Task: estimate the a mean-field microkinetic model on optB88-vdW//rev-vdW-DF2 (worse than guessing on published processes) result for the thermal ALD recipe for Rh on Rh(111) (Rh(Me-amd)(CO)2 pulse, purge, Si2H6 pulse, purge) (doses: 10 Pa for 2 s then 100 Pa for 10 s, with 5 s purges, Me-amd: N,N'-dimethylacetamidinate) (remark: this model missed its lab check; the model has no sink for the precursor's carbon, so any that stays limits growth; unlimited, CVD-like growth from an endless supply of gas, with solid Si3N4 favoured).
Answer: net Rh growth per cycle at 300 °C 3.4 atoms/nm²